Computed values

| compound | symmetry | system | method | remark | result |
|---|---|---|---|---|---|
| MgPd4Zn2Ga | P4/mmm | neutral Ga vacancy, 32-atom cell | AM05 | - | DOS near E$_F$ (about ±0.4 eV) 0.262 states/eV per atom |
| pentamolybdenum trisilicide (Mo$_5$Si$_3$) | C2/c | zirconium on the molybdenum site (6-fold site), sublattice concentration 1/20 | HSE06 | - | DOS near E$_F$ (about ±0.4 eV) 0.451 states/eV per atom |
| Al$_5$Cu$_7$Zr | Cm | zinc on the aluminum site (next to 5 Al, 8 Cu and 1 Zr), sublattice concentration 1/10 | r²SCAN+rVV10 | - | DOS near E$_F$ (about ±0.4 eV) 0.289 states/eV per atom |
| IrMn$_3$ | Pm$\bar{3}$m | neutral carbon interstitial, periodic cell with 32 atoms | mBEEF | - | DOS near E$_F$ (about ±0.4 eV) 0.844 states/eV per atom; spin polarisation of the electronic states near the Fermi level -25.56 %; net spin magnetization integrated over the cell 98.4 μ_B; largest atomic spin magnetic moment 4.029 μ_B |
| 1T-titanium ditelluride | - | aluminum on the titanium site, sublattice concentration 1/9 | vdW-DF-cx | - | DOS near E$_F$ (about ±0.4 eV) 0.478 states/eV per atom |
| Mg2Y3Sc | P4/mmm | neutral Y vacancy (next to 8 Mg and 6 Y), 54-atom cell | HSEsol | - | DOS near E$_F$ (about ±0.4 eV) 1.009 states/eV per atom |
| CuAuSn | I4/mmm | Pd substituting for Cu, 1 in 10 | PBEsol | - | DOS near E$_F$ (about ±0.4 eV) 0.312 states/eV per atom |
| ErCoIn5 | P4/mmm | Mn substituting for Co, 1 in 4 | r²SCAN | doubtful | DOS near E$_F$ (about ±0.4 eV) 0.684 states/eV per atom; spin polarisation of the electronic states near the Fermi level -44.04 %; net spin magnetization integrated over the cell 13.23 μ_B; largest atomic spin magnetic moment 3.326 μ_B |
| S$_3$Se$_3$Sn$_4$Te$_2$ | Pm | arsenic on the sulfur site (site 3 of 3), sublattice concentration 1/6 | rVV10 | - | DOS near E$_F$ (about ±0.4 eV) 0.341 states/eV per atom |
| Ga$_6$PSb$_5$ | Pm | germanium on the gallium site (site 2 of 6), sublattice concentration 1/12 | PBEsol | - | DOS near E$_F$ (about ±0.4 eV) 0.095 states/eV per atom |
| CaPt$_2$Y | Fm$\bar{3}$m | - | HSEsol | - | DOS near E$_F$ (about ±0.4 eV) 0.362 states/eV per atom |
| HfZrTi3N5 | R3m | C substituting for N (site 3 of 5), 5% C | PBEsol | - | DOS near E$_F$ (about ±0.4 eV) 0.358 states/eV per atom |
| InIrRhTi | I$\bar{4}$m2 | magnesium on the indium site, sublattice concentration 1/8 | SCAN+rVV10 | - | DOS near E$_F$ (about ±0.4 eV) 0.287 states/eV per atom |
| Cr3Si-type PtTi$_3$ | - | yttrium on the platinum site, dopant: Y, 12.5% | SG4 | - | DOS near E$_F$ (about ±0.4 eV) 1.200 states/eV per atom |
| Co$_4$FeHf | F$\bar{4}$3m | - | r²SCAN | - | DOS near E$_F$ (about ±0.4 eV) 0.915 states/eV per atom; spin polarisation of the electronic states near the Fermi level -56.56 %; largest atomic spin magnetic moment 3.089 μ_B |
| CuNiSrZn | R3m | manganese on the nickel site, sublattice concentration 1/8 | r²SCAN | - | DOS near E$_F$ (about ±0.4 eV) 0.481 states/eV per atom; spin polarisation of the electronic states near the Fermi level -2.68 %; net spin magnetization integrated over the cell 4.055 μ_B; largest atomic spin magnetic moment 3.983 μ_B |
| Pd<sub>2</sub>Te<sub>2</sub>SeS | - | Cl-for-Se substitution (ClSe) in a sheet, sublattice concentration 1/4 | rVV10 | - | DOS near E$_F$ (about ±0.4 eV) 0.519 states/eV per atom |
| Hf3Sc3Ru4Ni2 | I4/mmm | - | r²SCAN | - | DOS near E$_F$ (about ±0.4 eV) 0.405 states/eV per atom; shear modulus (VRH average) 81.84 GPa; VRH-averaged elastic modulus E 210.9 GPa; highest Γ-point phonon frequency of the simulation cell 294.3 cm^-1; mixing energy relative to Sc$_3$Ru$_2$Ni and Hf$_3$Ru$_2$Ni in the P4/mmm structure -51.11 meV/atom; Hill-averaged Poisson ratio 0.289 |
| Ti | P6/mmm | As substituting for Ti (11-fold site), 1 in 36 | HISS | - | DOS near E$_F$ (about ±0.4 eV) 0.561 states/eV per atom |
| AsCu$_5$Sn | P4/mmm | lead on the arsenic site, sublattice concentration 1/4 | r²SCAN | - | DOS near E$_F$ (about ±0.4 eV) 0.290 states/eV per atom |
| BaSe$_3$Ta | P6$_3$/mmc | scandium on the barium site, sublattice concentration 1/6 | r²SCAN | - | DOS near E$_F$ (about ±0.4 eV) 0.348 states/eV per atom |
| C$_7$Hf$_5$NbTi | Cm | nitrogen on the carbon site (site 2 of 7), sublattice concentration 1/21 | r²SCAN | - | DOS near E$_F$ (about ±0.4 eV) 0.186 states/eV per atom |
| Hf$_2$N$_2$TiZr | Amm2 | - | LDA | - | DOS near E$_F$ (about ±0.4 eV) 0.494 states/eV per atom |
| InNb$_3$ | Pm$\bar{3}$n | - | r²SCAN | - | DOS near E$_F$ (about ±0.4 eV) 1.253 states/eV per atom |